Task: estimate the PBEsol on r2SCAN geometries result for interstitial Zn ($\mathrm{Zn_{i}}$) diffusion in HfB$_{2}$ (hafnium diboride) (space group P6/mmm) (remark: not checked against measurements).
Answer: E$_{int}$ − E$_{min}$, with E$_{int}$ for the true interstitial and E$_{min}$ for the lowest-energy form, on a host site 3.09 eV